{"compound": "trigonal Si3CGe2", "space_group": "P3m1, trigonal", "system": "P = 8 GPa", "method": "DFT (LDA)", "D(E) averaged from about 0.2 eV below to about 0.2 eV above EF [states/eV per atom]": 0.183}
{"compound": "trigonal TaMo2N3", "space_group": "P-3m1, trigonal", "system": "P = 9 GPa", "method": "WC", "D(E) averaged from about 0.2 eV below to about 0.2 eV above EF [states/eV per atom]": 0.549}
{"compound": "cubic LiMg2Pt", "space_group": "Fm-3m, cubic", "system": "-0.5% (001) biaxial strain", "method": "DFT-PBE", "D(E) averaged from about 0.2 eV below to about 0.2 eV above EF [states/eV per atom]": 0.372, "average Fermi velocity [10⁵ m/s]": 8.125, "strain energy [meV atom⁻¹]": 0.161, "average in-plane stress (σxx + σyy)/2 (tensile > 0) [GPa]": -0.348}
{"compound": "rhombohedral PbSiSe3", "space_group": "R3m, rhombohedral", "system": "-0.8% (0001) biaxial strain", "method": "rev-vdW-DF2", "D(E) averaged from about 0.2 eV below to about 0.2 eV above EF [states/eV per atom]": 0.214, "strain energy [meV atom⁻¹]": 1.046, "average in-plane stress (σxx + σyy)/2 (tensile > 0) [GPa]": -0.860}
{"compound": "cubic CdPt7", "space_group": "Fm-3m, cubic", "system": "cell parameters taken from GaPt7", "method": "WC", "remark": "doubtful", "D(E) averaged from about 0.2 eV below to about 0.2 eV above EF [states/eV per atom]": 1.034}
{"compound": "rhombohedral In2RuFeO6", "space_group": "R3, rhombohedral", "system": "cell parameters taken from Bi2RuFeO6", "method": "WC", "remark": "doubtful: the average over energy may be far from the value at the Fermi level itself, and can even change the other way", "D(E) averaged from about 0.2 eV below to about 0.2 eV above EF [states/eV per atom]": 0.634, "near-EF spin polarization [%]": 16.11}
{"compound": "tetragonal tungsten mononitride (WN)", "space_group": "I4/mmm, tetragonal", "method": "DFT-PBEsol", "D(E) averaged from about 0.2 eV below to about 0.2 eV above EF [states/eV per atom]": 0.396}
{"compound": "tetragonal ZnGaAl", "space_group": "P4mm, tetragonal", "method": "DFT (LDA)", "D(E) averaged from about 0.2 eV below to about 0.2 eV above EF [states/eV per atom]": 0.334, "average Fermi velocity [10⁵ m/s]": 12.44}
{"compound": "orthorhombic TaVCN", "space_group": "Pmm2, orthorhombic", "system": "uniaxial strain ∥ [100]: -0.75%", "method": "PBE+rVV10L", "D(E) averaged from about 0.2 eV below to about 0.2 eV above EF [states/eV per atom]": 0.668}
{"compound": "tetragonal Ge5C", "space_group": "I-4m2, tetragonal", "method": "SCAN", "D(E) averaged from about 0.2 eV below to about 0.2 eV above EF [states/eV per atom]": 0.088}
{"compound": "AuCu3-type ScIn3", "system": "uniaxial [111] strain of -3.6%, laterally clamped", "method": "DFT (LDA)", "D(E) averaged from about 0.2 eV below to about 0.2 eV above EF [states/eV per atom]": 0.488}
{"compound": "tetragonal Si2GeC", "space_group": "P-4m2, tetragonal", "system": "uniaxial strain ∥ [110]: -1.6%", "method": "GFN1-xTB (tight binding)", "D(E) averaged from about 0.2 eV below to about 0.2 eV above EF [states/eV per atom]": 0.115, "strain energy [meV atom⁻¹]": 1.673, "axial stress under uniaxial loading (tensile positive) [GPa]": -1.951}
{"compound": "monoclinic Pd3Fe", "space_group": "C2/m, monoclinic", "system": "cell parameters taken from Ni3Fe", "method": "WC", "D(E) averaged from about 0.2 eV below to about 0.2 eV above EF [states/eV per atom]": 1.010, "average Fermi velocity [10⁵ m/s]": 3.636, "near-EF spin polarization [%]": -1.92, "largest single-site spin moment (m_max) [Bohr magnetons]": 2.477, "experiment": "unstrained Pd3Fe (phase not stated): ordered moment 3 μB (for Fe)"}
{"compound": "cubic Ag2NiSn", "space_group": "Fm-3m, cubic", "system": "cell parameters taken from Cu2NiSn", "method": "DFT (LDA)", "D(E) averaged from about 0.2 eV below to about 0.2 eV above EF [states/eV per atom]": 0.355, "average Fermi velocity [10⁵ m/s]": 8.988, "largest single-site spin moment (m_max) [Bohr magnetons]": 0.000}
{"compound": "orthorhombic CuHfTiP3", "space_group": "Pmm2, orthorhombic", "method": "DFT-PBEsol", "D(E) averaged from about 0.2 eV below to about 0.2 eV above EF [states/eV per atom]": 0.421}
{"compound": "rhombohedral AgAl", "space_group": "R-3m, rhombohedral", "system": "+2.4% (0001) biaxial strain, out-of-plane dimension fixed", "method": "DFT (LDA)", "D(E) averaged from about 0.2 eV below to about 0.2 eV above EF [states/eV per atom]": 0.339, "average Fermi velocity [10⁵ m/s]": 10.47, "strain energy [meV atom⁻¹]": 13.03, "average in-plane stress (σxx + σyy)/2 (tensile > 0) [GPa]": 5.186}
{"compound": "LaNi2Sn2", "space_group": "I4/mmm", "method": "DFT (r2SCAN)", "D(E) averaged from about 0.2 eV below to about 0.2 eV above EF [states/eV per atom]": 0.759}
{"compound": "rhombohedral ZrTiN2", "space_group": "R-3m, rhombohedral", "system": "+1.6% (0001) biaxial strain, out-of-plane dimension fixed", "method": "DFT-PBE", "D(E) averaged from about 0.2 eV below to about 0.2 eV above EF [states/eV per atom]": 0.399, "strain energy [meV atom⁻¹]": 9.521, "average in-plane stress (σxx + σyy)/2 (tensile > 0) [GPa]": 8.765}
{"compound": "tetragonal TiNbCo4Al2", "space_group": "P-4m2, tetragonal", "system": "+1% (001) biaxial strain, out-of-plane dimension fixed", "method": "DFT-PBE", "remark": "doubtful: the average over energy may be far from the value at the Fermi level itself, and can even change the other way", "D(E) averaged from about 0.2 eV below to about 0.2 eV above EF [states/eV per atom]": 0.929}
{"compound": "orthorhombic Ag5CuSn2", "space_group": "Pmm2, orthorhombic", "system": "uniaxial strain ∥ [100]: -1.5%", "method": "DFT-PBEsol", "D(E) averaged from about 0.2 eV below to about 0.2 eV above EF [states/eV per atom]": 0.282, "axial stress under uniaxial loading (tensile positive) [GPa]": -1.514}
{"compound": "monoclinic Pb3Hg2Te5", "space_group": "C2/m, monoclinic", "method": "vdW-DF-cx", "remark": "doubtful", "D(E) averaged from about 0.2 eV below to about 0.2 eV above EF [states/eV per atom]": 0.190}
{"compound": "rhombohedral TiCrC2", "space_group": "R-3m, rhombohedral", "system": "+1.5% (0001) biaxial strain", "method": "DFT (r2SCAN)", "D(E) averaged from about 0.2 eV below to about 0.2 eV above EF [states/eV per atom]": 0.494, "average Fermi velocity [10⁵ m/s]": 2.922}
{"compound": "hexagonal RuRh", "space_group": "P-6m2, hexagonal", "method": "DFT (LDA)", "D(E) averaged from about 0.2 eV below to about 0.2 eV above EF [states/eV per atom]": 1.074, "average Fermi velocity [10⁵ m/s]": 4.759}
{"compound": "Co4HfAl3", "space_group": "Im-3m", "method": "DFT-PBE", "D(E) averaged from about 0.2 eV below to about 0.2 eV above EF [states/eV per atom]": 0.514, "near-EF spin polarization [%]": 48.35, "largest single-site spin moment (m_max) [Bohr magnetons]": 0.305}
{"compound": "rhombohedral EuMnO2", "space_group": "R-3m, rhombohedral", "system": "+1% (0001) biaxial strain", "method": "DFT-PBE", "remark": "not the ground state; doubtful", "D(E) averaged from about 0.2 eV below to about 0.2 eV above EF [states/eV per atom]": 0.959, "near-EF spin polarization [%]": 63.34}
{"compound": "CoAuSi2", "space_group": "Pmn21", "system": "-3.6% uniaxial strain along [100], other dimensions held", "method": "DFT-PBE", "D(E) averaged from about 0.2 eV below to about 0.2 eV above EF [states/eV per atom]": 0.352, "axial stress under uniaxial loading (tensile positive) [GPa]": -7.801}
{"compound": "PbMo3C2Ge2", "space_group": "Cmm2", "method": "DFT (r2SCAN)", "D(E) averaged from about 0.2 eV below to about 0.2 eV above EF [states/eV per atom]": 0.632}
{"compound": "cubic Laves phase lanthanum dialuminide", "method": "DFT-PBE", "D(E) averaged from about 0.2 eV below to about 0.2 eV above EF [states/eV per atom]": 0.649}
{"compound": "orthorhombic TaSi4C5", "space_group": "Imm2, orthorhombic", "method": "GFN1-xTB (tight binding)", "D(E) averaged from about 0.2 eV below to about 0.2 eV above EF [states/eV per atom]": 0.447}
{"compound": "B2 TiRu", "system": "P = 2.5 GPa", "method": "DFT (r2SCAN)", "D(E) averaged from about 0.2 eV below to about 0.2 eV above EF [states/eV per atom]": 0.223, "average Fermi velocity [10⁵ m/s]": 7.563}
{"compound": "cubic BaTaO3", "space_group": "Pm-3m, cubic", "system": "+1% (111) biaxial strain", "method": "DFT-PBEsol", "D(E) averaged from about 0.2 eV below to about 0.2 eV above EF [states/eV per atom]": 0.232, "strain energy [meV atom⁻¹]": 2.286, "average in-plane stress (σxx + σyy)/2 (tensile > 0) [GPa]": 2.956}
{"compound": "CoRhAl2", "space_group": "P4/mmm", "method": "DFT-PBE", "D(E) averaged from about 0.2 eV below to about 0.2 eV above EF [states/eV per atom]": 0.330, "average Fermi velocity [10⁵ m/s]": 3.783, "near-EF spin polarization [%]": 32.22, "largest single-site spin moment (m_max) [Bohr magnetons]": 0.345}